Calculated properties

At the CHGNet 0.3.0 (machine-learned potential) level, a (001) slab of cattierite (cobalt disulphide) (8.1 Å film) shows a γ$_{surf}$ of 0.47 J/m2.